Calculated properties

## nitrogen diffusion along the CSL heterointerface of Cu(111) and β-phase Si₃N₄(0001), 9:1 heterointerface supercell, azimuthal angle 0°, misfit strain of -0.3% and -0.3% accommodated in Si₃N₄
GGA-PBEsol results
remark: the same calculation in r2SCAN missed its lab check; an idealized interface
segregation energy, E_seg, with respect to the most stable bulk site in Cu (negative for attraction): -1.73 eV